First-principles data

We ran r2SCAN on HSE06 geometries on a carbon-on-oxygen substitution in periclase (MgO) (charge +2, spin 1, about C2v symmetry, nucleus: Mg with 5 O at 2.01 to 2.14 Å and 1 C at 2.29 Å, 2.29 Å from the atom with the most spin, mean of 2 alike) (remark: this charge is never the stable one) and found that its ²⁵Mg nuclear quadrupole coupling constant is 1.13 MHz and its ∫(ρ↑ − ρ↓) dV over the atom's Voronoi cell is 0.050 electrons.
When an In atom (with a share of the trapped electrons; neighbours O at 2.15, 2.23 and 2.29 Å; nearest metal Zn at 2.72 Å; 3.75 Å from the defect) at interstitial H (charge -1; as a hydroxyl; nearest metals Zn at 2.5 Å, In at 2.6 Å, In at 2.7 Å, In at 3.4 Å and In at 3.6 Å) in amorphous In-Ga-Zn-O (In:Ga:Zn = 10:1:1) is calculated with HSE06 on r2SCAN geometries (remark: such values missed their lab check, which had only other elements; a learned potential made the glass; it may ionize in a larger cell; metals trap two of the electrons, and in HSE06 such forms are almost never as stable as charge +1; includes a lasting rearrangement of the glass), the ¹¹⁵In quadrupolar coupling constant C_Q is -303 MHz and the quadrupole asymmetry parameter η is 0.41.
When the reaction [C5H9O2]* + HfCl4 → Cl* + [C5H9O2]HfCl3 at a full inhibitor layer of pivalic acid (bound by tBuCOOH + NH2* → C5H9O2* + NH3; 3.4 per nm²) on amorphous Si3N4 with 4.3 NH2 and 4.3 NH per nm² (1.16 nm² cell, gas at 10 Pa) is calculated with transition-state theory on optB88-vdW//r2SCAN+rVV10 (remark: not checked against measurements; from a constrained structure, not a true saddle; its edge-sharing tetrahedra may be unusually reactive; one patch of a glass that a learned potential made; the final products' energy is unknown; the slab has a lower form; with estimated vibrations), the common logarithm of the net per-site reaction rate in s⁻¹ at 150 °C, competition from other reactions ignored is -40.9, the common logarithm of the net per-site reaction rate in s⁻¹ at 250 °C, competition from other reactions ignored is -33.4 and the common logarithm of the net per-site reaction rate in s⁻¹ at 350 °C, competition from other reactions ignored is -28.3.
When the EI fragmentation GeF$_2$(OH) + e⁻ → [OH]⁺ + GeF$_2$ + 2e⁻ (gas phase) is calculated with CCSD(T)//ωB97X-D3(BJ) (remark: not checked against measurements), the thermodynamic energy threshold E$_{thr}$ at 0 K is 14.86 eV.
When oxygen interstitial defect in a-In-Zn-O, In/Zn = 2/1 (where at net charge 0 the defect is a peroxide dumbbell, its two O ends bound to In at 2.17/2.18 Å and 2.14/2.26 Å respectively) is calculated with r2SCAN (remark: a learned potential made the glass; not checked against measurements, and a related check on crystals missed; a single hole may be bound too weakly; one site in one model), the charge-state transition level (0/-) under the CBM is 0.35 eV, the charge-state transition level (-/2-) under the CBM is 0.55 eV, the charge-state transition level (0/-) referenced to the VBM is 0.57 eV and the charge-state transition level (-/2-) referenced to the VBM is 0.37 eV.
We ran transition-state theory on ωB97M-V//r2SCAN+rVV10 on tricarbonyl(cycloheptatriene)molybdenum adsorbed on a full inhibitor layer of butylphosphonic acid (bound by BuPO3H2 + OH* → PC4H10O3* + H2O; 5.4 per nm²), less one molecule per cell, on amorphous Al2O3 with 7.2 OH per nm² (1.11 nm² cell, gas at 10 Pa) (remark: not checked against measurements; one patch of a glass that a learned potential made; the reference layer relaxed to a lower form; the slab has a lower form; with estimated vibrations) and found that its log10(θ) at adsorption-desorption equilibrium for the intact molecule, 250 °C, reactions ignored is -6.5.
We ran r2SCAN on Cu self-adatom on fcc Cu(110) (unreconstructed surface) (remark: not checked against measurements) and found that its Vineyard prefactor for hopping along [$\bar{1}$10] is 3.6 THz and its magnitude of the imaginary mode frequency at the saddle point for the hop along [$\bar{1}$10] is 1.9 THz.
We ran r2SCAN+rVV10 on the reaction Ru(tmm)(CO)3 → Ru(tmm)(CO)2* + CO (Ru(tmm)(CO)3 = tricarbonyl(trimethylenemethane)ruthenium) at a full inhibitor layer of butanethiol (bound by BuSH + OH* → C4H9S* + H2O; 3.1 per nm²), less one molecule per cell, on amorphous Ta$_2$O$_5$ with 4.7 OH/nm² (1.27 nm² supercell) (remark: an unconfirmed saddle; one patch of a glass that a learned potential made; the slab has a lower form) and found that its reacting Ru-O distance at the transition state is 2.72 angstrom and its reacting Ru-C distance at the transition state is 2.68 angstrom.
When a Zn atom (bonded to 3 O and 1 H; to 4 O without the defect; 1.72 Å from the defect) at an O vacancy holding one H (charge -1; as H on metal; the missing O was bonded to 2 Ga and 1 Zn; nearest metals Ga at 1.8 Å, Zn at 1.9 Å, Ga at 2.7 Å, Ga at 3.1 Å and Ga at 3.4 Å) in amorphous In-Ga-Zn oxide (In:Ga:Zn = 1:1:4) is calculated with r2SCAN (remark: not checked against measurements; a learned potential made the glass; it may ionize in a larger cell; metals trap two of the electrons, and in HSE06 such forms are almost never as stable as charge +1; without the cell's charged background, about 0.2 eV higher per unit of positive charge; with the core hole its sign may differ), the Zn 1s binding energy shift without final-state effects, relative to the Zn average in the defect-free film is 0.59 eV and the initial-state Zn 1s core-level binding energy shift relative to the same atom in the defect-free structure is 0.52 eV.
We ran binary-encounter-Bethe (BEB) theory on Hartree-Fock orbitals with an ωB97M-V threshold on gaseous GaMe2(CF3) (name: dimethyl(trifluoromethyl)gallium) (remark: not checked against measurements) and found that its Maxwellian electron-impact ionization rate coefficient at T$_e$ = 2 eV is 1.4e-16 m³/s, its Maxwellian electron-impact ionization rate coefficient at T$_e$ = 3 eV is 1.4e-15 m³/s, its Maxwellian electron-impact ionization rate coefficient at T$_e$ = 5 eV is 1.1e-14 m³/s and its Maxwellian electron-impact ionization rate coefficient at T$_e$ = 10 eV is 6.7e-14 m³/s.
When an unsupported (001) nanosheet comprising 6 cationic layers of orthorhombic Pbcn-Hf$_{0.5}$Zr$_{0.5}$O$_2$ (indices based on a 5.0 × 5.7 × 5.2 Å unit cell, layered Hf/Zr ordering, 2 adsorbed H$_2$O per face, 28 Å² surface cell) is calculated with r2SCAN+rVV10 (remark: not checked against measurements), the layer-resolved ECoN averaged over both slab faces, cation layer 1 from the surface is 5.8, the layer-resolved ECoN averaged over both slab faces, cation layer 2 from the surface is 5.8 and the layer-resolved ECoN averaged over both slab faces, cation layer 3 from the surface is 5.8.
We ran r2SCAN+rVV10//rev-vdW-DF2 on the elementary step Al(C₂H₅)₃* + RhCl₃* → Al(C₂H₅)₃Cl* + RhCl₂* on Al/Rh-terminated RhAl(110) (remark: the same calculation in rev-vdW-DF2 missed its lab check; only an estimate, as no saddle converged) and found that its activation energy E$_a$ (reference: reactants adsorbed separately) is 0.59 eV.
When gaseous RuCp(SiH3)(CO)2⁺ (doublet, cation of: dicarbonyl(cyclopentadienyl)(silyl)ruthenium) is calculated with ωB97X-D3(BJ), the minimum Ru–C distance between central atom and ligand is 1.939 angstrom, the longest Ru–C distance from the central atom to a ligand is 2.230 angstrom, the distance between Ru and Si is 2.445 angstrom, the angle subtended at Ru by two C atoms is 99 degrees, the minimum C–Ru–Cp angle is 130 degrees and the greatest angle between the Ru–C and Ru–Cp vectors is 131 degrees.
When the reaction Cl* + H* → HCl(g) (recombinative desorption; both atoms leave one Ge atom) with both atoms from the first of two neighbouring top atoms that aren't dimerised (GeH-Cl and GeH-H) on 2×1-reconstructed Si(001) with a single atomic layer of Ge at the surface, otherwise H-saturated (2.36 nm² surface cell) is calculated with r2SCAN+rVV10 (remark: not checked against measurements), the reaction energy with products at infinite separation is 1.47 eV, the E$_{rxn}$, adsorbed final state, no desorption is 1.25 eV and the ΔE$_{des}$ of the gaseous product is 0.22 eV.
We ran HSE06+rVV10 on r2SCAN+rVV10 geometries on Cr adatom on free-standing graphene with a F-passivated six-atom pore (one ring missing), one F on each of the 6 rim atoms (remark: the same calculation in r2SCAN+rVV10 missed its lab check) and found that its saddle-point energy for passing through, measured from the free-atom limit is 0.38 eV and its relative energy of the pass-through transition state (zero: adatom on pristine sheet) is 0.63 eV.
We ran harmonic transition-state theory on rev-vdW-DF2 on the surface step SiI$_3$OC(CH$_3$)(CHC(CH$_3$)(O))* → SiI$_2$OC(CH$_3$)(CHC(CH$_3$)(O))* + I* on the Ni/Si-terminated NiSi(111) surface (remark: this method missed its lab check on barriers; the barrier may be too low, as DFT didn't follow the whole path) and found that its common logarithm of the rate constant of the back reaction in s⁻¹ per site, at 300 °C and unit coverages is -2.0 and its log10 γ at 300 °C, γ = reaction probability per gas-surface collision is 0.0.
When a surface vacancy in fcc Al(311) (unreconstructed surface) is calculated with RPBE (remark: the same calculation in r2SCAN missed its lab check on pure metals' adatoms), the hopping barrier along [0$\bar{1}$1] is 0.53 eV, the overall activation energy of [0$\bar{1}$1]-direction diffusion (formation and migration combined) is 0.71 eV, the activation energy for migration across [0$\bar{1}$1] is 0.76 eV and the sum of the formation and migration energies for diffusion across [0$\bar{1}$1] is 0.94 eV.
When an O atom (bonded to 1 In and 2 Ga; 3.28 Å from the defect) at an O vacancy (charge +2; the missing O was bonded to 2 In and 1 Zn; nearest metals In at 2.3 Å, In at 2.6 Å, Zn at 2.8 Å, Ga at 2.9 Å and Ga at 3.4 Å) in amorphous In-Ga-Zn-O (In:Ga:Zn = 3:2:1) is calculated with r2SCAN (remark: such values missed their lab check; a learned potential made the glass), the nuclear quadrupole coupling constant C_Q of ¹⁷O is 4.45 MHz and the quadrupole asymmetry parameter η is 0.23.
We ran r2SCAN+rVV10 on a top Y atom (originally bonded to 8 F) carrying 1 NH3 on YF$_3$ (010) (1.66 nm² surface cell) and found that its Bader charge of the Y atom is 2.40 e, its summed ligand Bader charge is 0.08 e, its outward displacement Δz of the yttrium atom is 0.11 angstrom, its shortest surface bond of the Y atom is 2.28 angstrom and its number of surface bonds retained by the Y atom is 8.
We ran rev-vdW-DF2 on CH$_2$CH$_2$I adsorbed on Ru(0001) with a precoverage of 5.9 CH$_3$ nm⁻² (surface cell area 1.02 nm²) (remark: an adsorbed state may be short-lived) and found that its nearest-neighbour C_ads–Ru_surf distance is 2.19 angstrom, its nearest-neighbour I_ads–Ru_surf distance is 2.66 angstrom, its maximum C-H bond length within the adsorbate is 1.14 angstrom, its r(C–C) within the adsorbate is 1.50 angstrom and its length of the C–I bond in the adsorbed state is 2.25 angstrom.
When the gas-phase dissociative ionization e⁻ + GaMe2(SiMe3) → GaMe(SiMe3) + CH3⁺ + 2 e⁻ is calculated with ωB97M-V//ωB97X-D3(BJ) (remark: not checked against measurements), the thermodynamic energy threshold E$_{thr}$ at 0 K is 12.86 eV.
We ran PBEsol + defect scattering theory on HfSi (#62) (remark: not checked against measurements; only the initial slope, as a whole at.% may add far less; spin-orbit coupling would change it) and found that its off-stoichiometry residual resistivity coefficient per at.% Hf excess, for Hf-rich material with V_Si vacancies at low defect concentration is 182 micro-ohm cm.
When an F atom (bonded to Ti; F-Ti 1.76 Å) of intact adsorbed TiF4 on clean Si-Co-Si trilayer-terminated CoSi$_2$(111) (at a coverage of 0.91/nm²) is calculated with PBEsol ΔSCF on r2SCAN+rVV10 geometries (remark: its lab check passed, but had no case like this), the E$_B$(F 1s) (E$_F$ = 0, calibrated to one experimental line) is 684.55 eV.
When an O atom (bonded to 1 In, 1 Ga and 1 Zn; 3.05 Å from the defect) at an O vacancy holding one H (charge -1; as H on metal; the missing O was bonded to 2 In, 1 Ga and 1 Zn; nearest metals Ga at 1.7 Å, Zn at 2.6 Å, In at 2.6 Å, In at 3.0 Å and Zn at 3.4 Å) in amorphous InGaZnO4 of low density (4.75 g/cm³) is calculated with r2SCAN (remark: such values missed their lab check; a learned potential made the glass; it may ionize in a larger cell; metals trap two of the electrons, and in HSE06 such forms are almost never as stable as charge +1; includes a lasting rearrangement of the glass), the nuclear quadrupole coupling constant C_Q of ¹⁷O is 4.48 MHz and the quadrupole asymmetry parameter η is 0.50.
When the reaction Si-H* + SiHCl3 → Si-Cl* + SiH2Cl2 (ligand's swap with surface hydrogen) on Si(100)-(2×1), with one H on each dimer atom (1.18 nm² cell) is calculated with r2SCAN+rVV10, the ΔE$_{ZPE}$ for the forward barrier from the adsorbed state is -0.02 eV, the zero-point energy correction to the transition-state energy relative to the separated reactants is 0.00 eV, the zero-point energy correction to the adsorption energy before reaction is 0.02 eV and the ZPE correction to the reaction energy from separated reactants to separated products is 0.00 eV.
We ran detailed balance with unit sticking on RPBE//rev-vdW-DF2 on AlH$_2$I on the Al-terminated (110) surface of Al$_3$Ti (remark: the same calculation in rev-vdW-DF2 missed its lab check on binding energies) and found that its desorption rate constant at 200 °C, log10(k/s⁻¹) is 2.2, its desorption rate constant at 300 °C, log10(k/s⁻¹) is 4.9 and its desorption rate constant at 400 °C, log10(k/s⁻¹) is 6.7.
When an iridium-on-hafnium substitution in o-HfO$_2$ (#29) is calculated with HSE06 (remark: spin-orbit coupling matters here, and is left out; less sure for a partly filled d or f shell; the host's gap may be too narrow), the charge-state transition level (-/3-) referenced to the VBM is 4.17 eV and the charge-state transition level (-/3-) under the CBM is 1.90 eV.
When an R-type WS$_2$ homobilayer with AbA BcB stacking (out-of-plane pressure of 0.5 GPa, stacking labeled bottom to top, anions in uppercase) is calculated with rev-vdW-DF2 with spin-orbit coupling (remark: not checked against measurements), the K-point splitting of the top two valence bands is 79 meV and the change in average atomic-site electrostatic potential from the bottom layer to the top layer is -67.6 mV.
We ran B3LYP-D4/C-PCM with 12 explicit outer waters on aqueous [Cu(C3H4N2)(OH)] (linear, singlet, ligand bound by 1 ring N, protonated at ring N; ligand, in any protonation state: pyrazole) and found that its mean coordination bond length ⟨Cu–N(ring)⟩ is 1.883 angstrom, its mean copper–oxygen distance for coordinated OH⁻ is 1.854 angstrom, its number of H-bonds donated by the solute to the outer waters is 1 and its n$_{HB}$ accepted from outer-shell waters is 2.
We ran LDA on polar orthorhombic (Pca21) Hf0.5Zr0.5O2 with Mg on 6.25% of the cation sites and compensating vacancies on 3.12% of the O sites ((001) film at 0% biaxial strain, one quasi-random Hf15Zr15Mg2O62 cell) (remark: not checked against measurements) and found that its cell length a is 5.167 angstrom, its b is 5.002 angstrom and its c-axis lattice parameter is 5.030 angstrom.
We ran LC-ωPBE-D3(BJ)/SMD//B3LYP-D4 on the aqueous reaction H2O + Ge(OH)3(OGeF(OH)2) → GeF(OH)3 + Ge(OH)4 (undissociated molecules at 1 mol/L in pure water, no explicit solvent) (remark: checked against only a few measurements) and found that its ΔG$_{rxn}$ at 25 °C is -7.7 kJ mol⁻¹.
We ran r2SCAN on CsCl-type IrAl(110) with one adsorbed S atom per cell (101 Å² surface cell) and found that its mean Al–S bond distance across the interface between added atoms and substrate is 2.24 angstrom and its mean Ir–S bond distance across the interface between added atoms and substrate is 2.40 angstrom.